BaScTe3 (C2/m, no. 12); optB88-vdW (remark: doubtful: it relaxed to a cell whose proportions differ from the given one's by over 8%); computed E_gap: 1.03 eV
Ir2PbGe (P-6m2); HISS; computed E_gap: 0.00 eV
ScSiTe3 (P-31m, no. 162); DD-r²SCANH; computed E_gap: 1.32 eV
Ag2GaAl2 (P2/m, no. 10); DFT (PBEsol); computed E_gap: 0.00 eV
K5CuO4 (C2/m); r²SCAN+D3(BJ); computed E_gap: 1.31 eV
Sn3P4 (P-43m, no. 215); hybrid DFT (HSE06); computed E_gap: 1.53 eV
ordered BeS0.2Te0.8 (Imm2, no. 44); HSE12s; computed E_gap: 2.28 eV
V4PdSi5 (P4/mmm); hybrid DFT (HSE06); computed E_gap: 0.00 eV
Rb2HgSe (Fm-3m, no. 225), on the lattice of Cs2HgSe; hybrid DFT (HSE06); computed E_gap: 2.45 eV
BaTa2O6 (P-31m), +1.6% biaxial strain in the (0001) plane, other dimensions held; DD-r²SCANH; computed E_gap: 6.76 eV [experiment: unstrained BaTa2O6 (orthorhombic): band gap 4.1 eV]
ordered Ga0.5Al0.5N (R-3m, no. 166), at 6 GPa; hybrid DFT (HSE06); computed E_gap: 3.95 eV
Sr2IrPtIn4 (Amm2), on the lattice of Sr2CoIrIn4; vdW-DF2; computed E_gap: 0.00 eV
CsScSeTe (R3m); evGW0@r²SCAN; computed E_gap: 2.56 eV
HfGaAl2 (P4/mmm, no. 123); hybrid DFT (HSE06); computed E_gap: 0.00 eV
In2AlP2As (Cm, no. 8), at 1 GPa; hybrid DFT (HSE06); computed E_gap: 1.71 eV
SrCa2Ga4 (Immm, no. 71), +3.6% biaxial strain in the (001) plane; HSEsol; computed E_gap: 0.00 eV